First-principles data

* calcium nitride bromide (R-3m): HSE06 theoretical band-gap energy 3.5 eV